tetragonal CuPt2Sc (space group P4/mmm) by DFT-r2SCAN -> C11 265 GPa, C12 153 GPa, C13 142 GPa, C33 270 GPa, C44 83.1 GPa, C66 113 GPa
tetragonal Ca5Ge3F (space group I4/mcm) by DFT-r2SCAN -> V/N 24 Å³/atom